Calculated properties

Task: estimate the GGA-PBEsol result for V₂Al₃ in C2/m.
Answer: ΘD (elastic) 623.2 K

Q: What does PET-MAD-S 1.6 (machine-learned potential) give for CdPbN₂ in I4̄2d?
A: The VRH shear modulus G is 36.77 GPa, the Hill-averaged Young's modulus is 98.61 GPa, the C11 is 127.5 GPa, the C12 is 90.83 GPa, the C13 is 91.70 GPa and the C33 is 126.9 GPa.

Task: estimate the HSE result for SrNbNiAs2 in I-4m2.
Answer: cell volume per atom 20.7 Å³/atom

Task: estimate the LDA result for Pd2AgZn in Fm-3m (at 16 GPa) (remark: without LO-TO splitting).
Answer: highest optical phonon frequency at Γ 248 1/cm

Task: estimate the N12 result for Sn6STe5 in P-3m1 (-4.5% biaxial strain in the (10-10) plane).
Answer: cell volume per atom 28.7 Å³/atom

Q: What does r²SCAN give for ordered MgS₀.₅Te₀.₅ in P3m1?
A: The cell volume per atom is 27.7 Å³/atom.

Task: estimate the HSE result for YSeCl in F-43m.
Answer: cell volume per atom 25.5 Å³/atom

Task: estimate the r²SCAN result for LiRhSSe in R3m.
Answer: cell volume per atom 17.9 Å³/atom

Q: What does LDA give for ordered In₀.₇₅Al₀.₂₅P in I4̄2m?
A: The cell volume per atom is 23.4 Å³/atom.

Q: What does GGA-PBEsol give for GeBiO2I in I4mm?
A: The cell volume per atom is 19.7 Å³/atom.

Task: estimate the SevenNet-0 (machine-learned potential) result for Sc₂O₂Se in P3̄m1.
Answer: formation energy per atom -2.97 eV per atom

Task: estimate the GGA-PBEsol result for PdAlSn in F-43m.
Answer: B0 106 GPa

Q: What does r²SCAN give for ordered MgS₀.₂₅Se₀.₂₅Te₀.₅ in Cm (remark: doubtful)?
A: The hole effective mass mh* harmonically averaged over directions is 0.485 mₑ.

Task: estimate the HSE result for PdSn₂ in Fm3̄m (+1.5% uniaxial strain along [001]).
Answer: avg. Fermi velocity vF 11.47 10⁵ m/s

Task: estimate the GGA-PBEsol result for Au₃SbSe₄ in I4̄2m.
Answer: C33 72.66 GPa, C44 17.30 GPa, maximum zone-centre phonon frequency ω_max of the modelled cell 177.7 1/cm, Poisson's ratio (Voigt–Reuss–Hill average) 0.422, longitudinal wave speed cL in a polycrystal 3.187 km s⁻¹ and polycrystalline transverse sound velocity 1.169 km s⁻¹

Task: estimate the HSE result for Sr₂MgO₂ClBr in I4mm.
Answer: CBM effective mass 0.33 mₑ